crystal & space group & system & theory & remark & ²⁹Si isotropic hyperfine coupling constant [MHz] & A_dip(²⁹Si) (A∥ = A_iso + 2A_dip) [MHz] \\
\hline
diamond cubic Si & Fd-3m & Ag on Si's site next to interstitial H, charge +1, spin 1/2, about C1 symmetry, nucleus: Si with 3 Si at 2.32 to 2.35 Å and 1 Ag at 2.52 Å, with the most spin & PBEsol on HSE06 geometries & the isotropic part lacks core polarization & -75.7 & -27.6 \\